According to r²SCAN, substitutional Co on the Mg site (6-fold site) in orthorhombic Mg₂SiO₄ (Cmc2₁) (5% Co) has a total spin moment m_s of the cell of 3 μ_B and a largest atomic spin magnetic moment of 2.568 μ_B. At the PBEsol level, tetragonal Al₄Nb₂Hf (I4/mmm) shows a cell volume per atom of 17 A^3/atom. According to vdW-DF2, a neutral Ta vacancy in TaNb5As3P3 (Imm2) (48-atom cell, from the pure elements) (remark: doubtful: it includes the strain energy of another functional's geometry) has an energy of formation of 2.0 eV. According to PBEsol, Sn substituting for Hf in ScHfN2 (P4/mmm) (1 in 8) has a density of states within about 0.4 eV of the Fermi energy of 0.253 states/eV per atom. According to PBEsol, monoclinic BaN₃Cl(010) surface (P2₁/m) (4.4 Å film) has an E_vac − E_CBM of 2.1 eV. At the r2SCAN+SOC level, orthorhombic CaSr₂Ba₃(100) surface (Cmmm) (6.6 Å film) (remark: doubtful: it includes the strain energy of another functional's geometry) shows a surface energy γ of 0.3 J m-2. At the PET-MAD-S 1.6 (machine-learned potential) level, substitutional Sc on the Ti site in D019 AlTi₃ (1 in 18) shows a substitution energy of 0.4 eV. At the r2SCAN+D3(BJ) level, substitutional Br on the Se site (site 5 of 7) in trigonal Pt₄TaSe₇Te₃ (P3m1) (1 in 21) shows a density of states within about 0.4 eV of the Fermi energy of 0.378 states/eV per atom. At the PBEsol level, Ta4Nb5 (P-3m1) shows a bulk modulus K of 196 GPa. At the PBEsol+DMFT level, tetragonal Pt₃Fe (I4/mmm) shows a maximum long-time d-shell magnetic moment in the paramagnetic phase of 2.822 μ_B and a largest instantaneous d-shell magnetic moment of 2.986 μ_B. According to HISS, a (001) film of YPt4Ge (about 14 Å thick (on the ordered crystal's own axes)) has a work function of 3.9 eV. At the HSE06 level, orthorhombic Bi₂Sn₂Ca(001) surface (Cmcm) (9.2 Å film) shows a density of states within about 0.2 eV of the Fermi energy of 0.374 states/eV per atom. According to MS1, trigonal Ga₂Pd₂ScY(101̄0) surface (P3̄m1) (11.4 Å film) has a density of states within about 0.2 eV of the Fermi energy of 0.729 states/eV per atom. According to rev-vdW-DF2, a neutral Al-site vacancy (site 6 of 6) in trigonal Al₃N₂As (P3m1) (36-atom cell, from the pure elements) (remark: doubtful: it includes the strain energy of another functional's geometry) has an energy of formation of 1.4 eV. At the MACE-MPA-0 (machine-learned potential) level, monoclinic HgSn₄Se₅ (C2/m) shows a Voigt–Reuss–Hill shear modulus of 6.66 GPa, a Young's modulus (Voigt–Reuss–Hill average) of 19.07 GPa, a Hill-averaged Poisson ratio of 0.432, a polycrystalline P-wave velocity of 2.898 km s⁻¹, a transverse acoustic velocity v_T in polycrystalline form of 1.004 km s⁻¹ and a θ_D^el of 113.4 K. According to WC, rhombohedral AlGa₂Ca₄(0001) surface (R3̄m) (16.7 Å film) has a work function of 1.4 eV.